First-principles data

Formula & Space group & System & Theory & Remark & Direct nonradiative multiphonon electron capture cross section at T = 300 K, initial charge state -2 [cm²] \\
\hline
monoclinic hafnium(IV) oxide & P21/c & barium–tantalum complex (BaHf–TaHf), net spin 1 μB at charge -2 and 2 μB at charge -3 & DD-r²SCAN + one-dimensional multiphonon theory with HSE06 coupling & the spin is unsure; the pair isn't bound at some charges; such values missed their lab check badly, and real capture can be far faster & 3.9e-19 \\